{"compound": "Ag3Sb", "space_group": "Pmm2", "system": "Mg substituting for Ag (site 3 of 3), 1 in 24", "method": "DFT-LDA", "remark": "doubtful: the k-mesh, or the interpolation on it, may be too coarse", "a [Å]": 3.217, "b [Å]": 4.599, "length of lattice vector c [Å]": 4.969}